Simulation summary

According to PBE+D3(BJ), a 2D form of α-stannous oxide (space group P4/nmm, #129) (2 layers) has a mean distance to the closest neighbouring atom of 2.244 Å, a thickness d from the bottommost to the topmost atom of 7.157 Å and an average interlayer spacing of 4.813 Å.
According to PBE, a (001) slab of GeNi₂Si (about 12 Å thick (on the ordered crystal's own axes), with Sn for the outermost Ge) has a mean distance to the closest neighbouring atom of 2.334 Å, a thickness d from the bottommost to the topmost atom of 11.19 Å and a nearest-neighbor distance between a substituted site and the rest of the film of 2.605 Å.
At the r2SCAN level, zinc-blende aluminum nitride (110) (12.4 Å film) shows a mean distance to the closest neighbouring atom of 1.853 Å, a vertical distance between the film's topmost and bottommost nuclei of 10.77 Å and a shortest interatomic distance d_min of 1.779 Å.
According to r2SCAN, orthorhombic Mo₂Si₁₀W₃ (010) (space group Fmmm, #69) (7.8 Å film) has a mean distance to the closest neighbouring atom of 2.522 Å, a vertical distance between the film's topmost and bottommost nuclei of 6.310 Å and a shortest interatomic distance d_min of 2.500 Å.